PBE gives rhombohedral GaInAs<sub>2</sub> (R3m) (-4.5% (0001) biaxial strain) an out-of-plane strain normal to (0001) of 2.426 %.
PBE gives EuGe2-type BaSi<sub>2</sub> (-3% (0001) biaxial strain) an out-of-plane strain normal to (0001) of 2.253 %.